Within rMS-RPBEl, Ba2SrAu3In9 [Fmm2] is found to have a density of states within about 0.4 eV of the Fermi level of 0.407 states/eV per atom.
Within DFT-LDA, the Bi2 Ca3 H1 Na1 (100) surface [Immm] (film thickness 11.5 Å) (remark: doubtful: it includes the strain energy of another functional's geometry) is found to have a surface energy of 1.03 J/m2.